Compound	Space group	Case	Theory	Remark	Substitution energy E_sub [eV]
InGaAl4As6	Pm	Zn_Al (site 2 of 4), 1 in every 16 substituted	GGA-PBEsol	doubtful	1.0
Sc2Ni12P7	P-6	Hf_Sc (15-fold site), 1 in every 4 substituted	PET-OMat-S (machine-learned potential)	-	0.5
AgGa6Sn	P4/mmm	Au_Ag, 1 in every 4 substituted	HSE	doubtful: it includes the strain energy of another functional's geometry	-0.3
YRhH6	R-3m	Hf_Y, 1 in every 8 substituted	r²SCAN+D3(BJ)	-	3.1
WTi2Si2C5	R3m	N_C (site 3 of 5), 1 in every 20 substituted	r²SCAN	-	-2.5
ScAl2Si	P4/mmm	Sn_Al, 1 in every 16 substituted	DFT-LDA	doubtful: it includes the strain energy of another functional's geometry	0.6
Pb8Sn2S5Se5	P-1	Ga_Sn, 1 in every 4 substituted	GAM	doubtful: it includes the strain energy of another functional's geometry	0.5
Ag2HgGeS3Se	Cm	In substituting for Hg, 1 in 4	PBEsol+D3	doubtful: it includes the strain energy of another functional's geometry	-0.4
LiAgGa2Se4	I-4	I_Se, 1 in every 20 substituted	MS-PBEl	doubtful: it includes the strain energy of another functional's geometry	1.7
IrIn3	Cmcm	Sn_In (3-fold site), 1 in every 18 substituted	r²SCAN+SOC	doubtful: it includes the strain energy of another functional's geometry	0.3
Sc3InN2	P6_3/mmc	C_N, 1 in every 12 substituted	r²SCAN+SOC	-	2.5
VSn3S4Te4	P3m1	Sb_S (site 4 of 4), 1 in every 12 substituted	optB86b-vdW	doubtful: it includes the strain energy of another functional's geometry	1.6
In5GaP5Sb	Pmm2	Se substituting for P (site 3 of 5), 1 in 20	DFT-LDA	doubtful: it includes the strain energy of another functional's geometry	0.0
Pb2Sn2Se3Te	Pmmm	Ga substituting for Sn, 1 in 8	DFT-LDA	doubtful: it includes the strain energy of another functional's geometry	0.5
Sn3GeSi12	Cm	Ga_Sn (next to 3 Si and 1 Sn), 1 in every 9 substituted	r²SCAN+SOC	doubtful: it includes the strain energy of another functional's geometry	-0.7
Au4Si	C222_1	Sn_Si, 1 in every 6 substituted	GGA-PBEsol	-	0.5